First-principles data

We ran r2SCAN-D4/SMD//B3LYP-D4 on acidic Sn–O hydrolysis (cluster: Sn(OH)F2-OSn(OH)3, model for: SnO2, etchant: aq. H3O⁺) (3 further explicit waters, etchant at 1 mol/L, hydrolysis) (remark: this method missed its lab check; the metal has fewer neighbors than in many solids, so may react far more easily than its film; the metal may hold too few waters; ωB97M-V's barriers on metals are below measured ones; forms with a further bridge, which can be much lower, were left out) and found that its overall free-energy barrier ΔG‡ (25 °C, largest climb from the reactants or any earlier minimum) is 62.6 kJ/mol and its log10 of the per-bond transition state theory rate in s⁻¹ at 25 °C in 1 M etchant is 1.8.